When Pt16BiSb (C2/m) is calculated with SOGGA11, the atomic volume is 15.9 Å^3/atom.

When Ta8NbV5 (Pm) (-2% uniaxial strain along [100]) is calculated with MACE-MPA-0 (machine-learned potential), the atomic volume is 16.5 Å^3/atom.

We ran EAM (force field) on Co2Cu5Al (R-3m) (ε_[0001] = -1.5%, uniaxial) and found that its atomic volume is 12.1 Å^3/atom.

When Ga2Al3B3N8 (P-6m2) is calculated with rev-vdW-DF2, the atomic volume is 13.4 Å^3/atom.

We ran PBEsol on Mn2Fe2Co3 (Cm) and found that its atomic volume is 10.7 Å^3/atom.

When Sr4Au3Sb (I4/mmm) ((001) plane strained biaxially by +1%) is calculated with r2SCAN+SOC, the atomic volume is 29.4 Å^3/atom.

We ran r2SCAN+D3(BJ) on Ga4Se3S (P1) (Cm order with 39% unlike pairs) and found that its atomic volume is 23.8 Å^3/atom.

We ran PBEsol on orthorhombic SrCuO2 (ε_[010] = -2%, uniaxial) (remark: doubtful) and found that its atomic volume is 13.1 Å^3/atom.